First-principles data

PBEsol run on Al3ZnY4 (P4/mmm) finished: bulk modulus = 68 GPa
PBEsol run on GaMg2AgO4 (I-42m) finished: bulk modulus = 119 GPa
PET-MAD-S 1.6 (machine-learned potential) run on GaZr4Hf (P4/mmm) finished: bulk modulus = 83 GPa
GAM run on ordered In0.5Al0.25Ga0.25Te (Cm) (remark: doubtful: it relaxed to a cell whose proportions differ from the given one's by over 8%) finished: bulk modulus = 10 GPa
PBEsol run on ordered Hf0.5Ti2.5In (Cmmm) finished: bulk modulus = 115 GPa
PBEsol run on MoCoRh5Ge (Pmmm) finished: bulk modulus = 274 GPa
PBEsol run on Be6S5O (P31m) finished: bulk modulus = 109 GPa
SevenNet-0 (machine-learned potential) run on ZnCuRhY (F-43m) finished: bulk modulus = 100 GPa
PET-MAD-S 1.6 (machine-learned potential) run on CsKLi4LaAcAs4 (Cm) finished: bulk modulus = 29 GPa
PET-OMat-S (machine-learned potential) run on AlY2Si3 (Imm2) finished: bulk modulus = 79 GPa
PBEsol run on Hf2LaBaO5 (P4/mmm) finished: bulk modulus = 153 GPa
SevenNet-0+D3(BJ) (machine-learned potential) run on Bi3SbSeTe5 (Cm) finished: bulk modulus = 40 GPa